First-principles data

| compound | space group | method | result |
|---|---|---|---|
| CdTi<sub>2</sub>O<sub>5</sub> | Cmcm | DFT (r2SCAN) | Wulff shape elongation 1.04; ECS flatness 1.18; proportion of the equilibrium particle surface occupied by the dominant facet type 30 %; area-weighted mean surface energy from the Wulff construction 0.83 J m⁻²; energy of formation of a 5 nm nanocrystal -2.705 eV per atom; ECS sphericity 0.92 |
| Nb<sub>5</sub>Si<sub>3</sub> (pentaniobium trisilicide) | I4/mcm | DFT (r2SCAN) | Wulff shape elongation 1.01; ECS flatness 1; area-weighted mean surface energy from the Wulff construction 2.467 J m⁻²; energy of formation of a 5 nm nanocrystal -0.429 eV per atom; ECS sphericity 0.96 |
| Hf8Ti2FeSb5 | I422 | DFT (r2SCAN) | Wulff shape elongation 1.02; ECS flatness 1; proportion of the equilibrium particle surface occupied by the dominant facet type 22 %; area-weighted mean surface energy from the Wulff construction 1.56 J m⁻²; energy of formation of a 5 nm nanocrystal -0.300 eV per atom; ECS sphericity 0.97 |
| Y4C7 | P21/c | DFT (r2SCAN) | Wulff shape elongation 1.68; ECS flatness 1.13; proportion of the equilibrium particle surface occupied by the dominant facet type 32 %; area-weighted mean surface energy from the Wulff construction 1.24 J m⁻²; energy of formation of a 5 nm nanocrystal -0.293 eV per atom; ECS sphericity 0.87 |
| HfPdCu | I4mm | DFT (r2SCAN) | Wulff shape elongation 1.13; ECS flatness 1; proportion of the equilibrium particle surface occupied by the dominant facet type 38 %; area-weighted mean surface energy from the Wulff construction 1.94 J m⁻²; energy of formation of a 5 nm nanocrystal -0.293 eV per atom; ECS sphericity 0.93 |
| Nb<sub>3</sub>B<sub>4</sub> | Immm | r2SCAN+rVV10 | Wulff shape elongation 1.03; ECS flatness 1; proportion of the equilibrium particle surface occupied by the dominant facet type 45 %; area-weighted mean surface energy from the Wulff construction 3.28 J m⁻²; energy of formation of a 5 nm nanocrystal -0.582 eV per atom; ECS sphericity 0.94 |
| Sc<sub>4</sub>CS<sub>2</sub> | Cmmm | DFT (r2SCAN) | Wulff shape elongation 1.18; ECS flatness 1.017; proportion of the equilibrium particle surface occupied by the dominant facet type 67 %; area-weighted mean surface energy from the Wulff construction 0.89 J m⁻²; energy of formation of a 5 nm nanocrystal -1.336 eV per atom; ECS sphericity 0.83 |
| Hf<sub>2</sub>BBi | P6<sub>3</sub>/mmc | DFT (r2SCAN) | Wulff shape elongation 1; ECS flatness 1.23; proportion of the equilibrium particle surface occupied by the dominant facet type 34 %; area-weighted mean surface energy from the Wulff construction 1.405 J m⁻²; energy of formation of a 5 nm nanocrystal -0.345 eV per atom; ECS sphericity 0.92 |